* CoRb2Rh2S4 in Fmmm, No. 69: r2SCAN meta-GGA E_f -0.85 eV/atom
* Y2Pd6Si in Fm-3m: r2SCAN meta-GGA E_f -0.89 eV/atom
* ordered Sc3PSe0.5S1.5 in C2/m, No. 12: r2SCAN meta-GGA E_f -1.97 eV/atom
* AlIr5Sc4 in P4/mmm, No. 123: r2SCAN meta-GGA E_f -1.09 eV/atom